| crystal | case | theory | remark | top-interface electron barrier change from the unmodified interface [eV] |
|---|---|---|---|---|
| wurtzite Al0.67Sc0.33N(0001) capacitor with short-circuited Pt(111) electrodes | 8 cation planes thick, ordered alloy (minority cations in zigzag chains), epitaxially strained fcc Pt, ideally abrupt interfaces, single polar domain, Ti as the top electrode's first atomic plane, P down, away from the top interface | LDA on r2SCAN+rVV10 geometries | not checked against measurements; an electrode reconstructed | -1.12 |
| short-circuited Ru(0001)/Hf0.5Zr0.5O2(111)/Ru(0001) capacitor with a polar Pca2_1 film | 6 cation planes, ordered alloy, hcp Ru strained to fit the film, single-domain abrupt model, P vs cubic fluorite, top-interface electrode layer of Al instead of Ru, P↓ away from the top | PBEsol on r2SCAN+rVV10 geometries | not checked against measurements | -0.62 |